Computed values

With RPBE//rev-vdW-DF2, we obtain for the reaction cyclo[C(CHCH2)CCHCHCH]* + O* → cyclo[C(CHCH2)CCCHCH]* + OH* on Ru(10-15) (remark: not checked against measurements) a reaction energy E$_{rxn}$, non-interacting separate adsorbates of 0.16 eV.